Calculated properties

Q: What does GGA-PBEsol give for Sr2Sc3InO8 (Cm)?
A: The isotropic aggregate V<sub>S</sub> is 3.835 km s⁻¹ and the Debye temperature from elastic constants is 546.7 K.

Task: estimate the HSE result for Cs<sub>3</sub>Au<sub>3</sub>P<sub>2</sub> (R-3m).
Answer: lowest zone-center optical phonon frequency (negative if imaginary) 28.70 1/cm

Q: What does HSE give for Sc<sub>4</sub>Sb<sub>3</sub>Se (Pmm2)?
A: The lowest zone-center optical phonon frequency (negative if imaginary) is 77.18 1/cm.

Task: estimate the GGA-PBEsol result for MgZrGa2 (P4/mmm).
Answer: V/N 17 Å³ per atom

Q: What does HSE give for NbCr<sub>2</sub>C<sub>2</sub>N (Amm2)?
A: The average DOS within approximately ±0.2 eV of the Fermi level is 0.157 states/eV per atom.

Q: What does GGA-PBEsol give for NbPtSi (P4/nmm) (remark: without LO-TO splitting)?
A: The highest Γ-point phonon frequency is 437 1/cm.

Task: estimate the PET-OMAD-S (machine-learned potential) result for GaAl<sub>5</sub>P<sub>5</sub>As (Cm).
Answer: V/N 21 Å³ per atom

Q: What does SCAN give for SrAgSi (P6<sub>3</sub>/mmc) (remark: doubtful: it includes the strain energy of another functional's geometry)?
A: The E<sub>f</sub> is -0.4 eV atom⁻¹.

Task: estimate the DFT-LDA result for BaCrNiAs<sub>2</sub> (I-4m2) (+3.6% biaxial strain in the (100) plane, other dimensions held).
Answer: average DOS within approximately ±0.2 eV of the Fermi level 0.607 states/eV per atom, spin polarization ratio near the Fermi energy 77.29 % and largest local magnetic moment (spin contribution) 2.207 Bohr magnetons

Q: What does DFT-LDA give for AsTe<sub>2</sub> (C2/m) (+4.5% shear strain between [001] and [010])?
A: The E(ε) − E(0) is 1.669 meV atom⁻¹ and the shear component of the stress tensor is 0.546 GPa.

Task: estimate the r²SCAN result for YRuIr (Imma) (+3% biaxial strain in the (001) plane) (remark: without LO-TO splitting).
Answer: highest Γ-point phonon frequency 221 1/cm

Q: What does HSE give for NaLiSc<sub>2</sub>Te<sub>4</sub> (I-4)?
A: The computed lowest direct band-gap energy E<sub>dir</sub> is 2.997 eV.